Simulation summary

With r2SCAN, we obtain for an O atom (bonded to 2 In, 1 Ga and 1 Zn; 3.48 Å from the defect) at an O vacancy (charge 0; the missing O was bonded to 1 In, 1 Ga and 2 Zn; nearest metals Ga at 1.8 Å, Zn at 1.9 Å, Zn at 2.4 Å, In at 2.5 Å and In at 3.4 Å) in amorphous In-Ga-Zn oxide (In:Ga:Zn = 3:1:2) (remark: such values missed their lab check; a learned potential made the glass) a ¹⁷O quadrupole coupling constant (C_Q) of 4.08 MHz and a η (EFG) of 0.75.

With B2GP-PLYP-D3(BJ)//ωB97X-D3(BJ), we obtain for the gas-phase dissociation LaCl2Br → LaCl2 + Br (remark: not checked against measurements) a bond dissociation energy (BDE) at 0 K of 4.66 eV.

With TASK on r2SCAN geometries, we obtain for β-Ga2O3:Sb (C2/m, [Sb] = 6.3×10²⁰ cm⁻³, on 1.67% of Ga sites) (ordered neutral dopants, site CN = 6 (O neighbors), undoped-host lattice (r2SCAN), site sym. m, w/o SOC) (remark: not checked against measurements; another form is close in energy, and other methods may prefer it) a calculated mean energy of the Sb s level in the gap (above the valence band edge) of 2.60 eV, a calculated bottom of the Sb s level in the gap (above the valence band edge) of 2.53 eV, a calculated top of the Sb s level in the gap (above the valence band edge) of 2.61 eV, a filling of the Sb s level in the gap of 100 % and a share on Sb of the Sb s level in the gap of 36 %.

With ωB97M-V/SMD//B3LYP-D4, we obtain for the aqueous cleavage of the B-O bond of B(OH)2-OPO(OH)2 (a cluster model of borophosphosilicate glass) by F⁻ (with 3 extra explicit water molecules and 1 M etchant, via an associative route) (remark: this method missed its lab check) a reactant complex (RC) electronic energy relative to infinitely separated reactants of -99.5 kJ/mol, an electronic energy ΔE of transition state 1 (hydrogen transfer and B–F bond formation) referenced to the free reactants of -74.7 kJ/mol, an electronic energy of the intermediate adduct with respect to the isolated reactants of -120.9 kJ/mol, an electronic energy of the second saddle point (B-O breaking) relative to the separated-reactant asymptote of -83.1 kJ/mol and an electronic energy of the post-reactive complex measured from the reactants at infinite separation of -112.2 kJ/mol.

With optB86b-vdW on r2SCAN geometries, we obtain for Si impurity in tantalum nitride (TaN) (No. 187) (Δμi ≤ 0 and vacancy E_f ≥ 0 as the only bounds on the rich limits, no limits from other compounds) (remark: the same calculation in r2SCAN missed its lab check; this route is in doubt) a Ta-rich equilibrium activation enthalpy of diffusion via V_Ta, with its most stable site as the zero of energy of 6.86 eV and an activation energy for Ta-vacancy-mediated diffusion at equilibrium under N-rich conditions, referenced to the most stable site of 3.65 eV.

Calculations on gaseous nOctSH (name: 1-octanethiol) with ωB97X-D3(BJ) yield a zero-point energy correction of 6.752 eV.

With PBE0-D3(BJ)//ωB97X-D3(BJ), we obtain for the EI fragmentation TiF4(C2H4) + e⁻ → [C2H4]⁺ + TiF4 + 2e⁻ (gas phase) (remark: not checked against measurements) a thermodynamic energy threshold E_thr at 0 K of 10.35 eV.

With r2SCAN, we obtain for an O atom (neighbours Ga at 1.80 Å (which has 3 O), Zn at 1.87 Å (4 O), Zn at 1.94 Å (4 O); 1.63 Å from the defect) at an O vacancy (charge +1; the missing O was bonded to 1 Ga and 2 Zn; nearest metals Ga at 1.5 Å, Zn at 2.1 Å, Zn at 2.2 Å, Ga at 2.9 Å and Ga at 3.2 Å) in amorphous Ga-Zn oxide (Ga:Zn = 1:1) (remark: a learned potential made the glass; this form is never the stable one in HSE06) an atomic s spin population ρs in the PAW sphere of 0.007 electrons and a spin-up minus spin-down p occupancy of the atom's PAW sphere of 0.063 electrons.

Calculations on the gas-phase reaction Si(CH3)3(OCH(CH2N(CH3)2)(CH3)) → CH3N(CH3)CH2CHCH2 + Si(CH3)3(OH) with PBE0-D3(BJ) (remark: not checked against measurements) yield a reaction enthalpy at 298 K of 72.8 kJ/mol and a molar reaction entropy at 298 K, 1 bar of 199 J/(mol K).

Calculations on the gas-phase dissociative electron attachment e⁻ + CHF2CN → CF2CN⁻ + H (parent molecule: difluoroacetonitrile) with B2GP-PLYP-D3(BJ)//ωB97X-D3(BJ) (remark: not checked against measurements) yield a thermodynamic energy threshold E_thr at 0 K of 2.12 eV.

Calculations on Mo((CH3)3CN)2(N(CH3)2)2 adsorbed on Mo/Si-terminated tetragonal MoSi2(110) with detailed balance with unit sticking on r2SCAN+rVV10//rev-vdW-DF2 (remark: the same calculation in rev-vdW-DF2 missed its lab check on binding energies) yield a log10 of the thermal desorption rate constant k_des in s⁻¹ at 200 °C of -10.8, a log10 of the thermal desorption rate constant k_des in s⁻¹ at 300 °C of -4.7 and a log10 of the thermal desorption rate constant k_des in s⁻¹ at 400 °C of -0.4.

Calculations on Sr5Ti4O13 in the Ruddlesden-Popper structure ((001) film clamped to the lattice of SrVO3, space group Ccce) with LDA (remark: not checked against measurements) yield a calculated electronic band gap of 2.06 eV.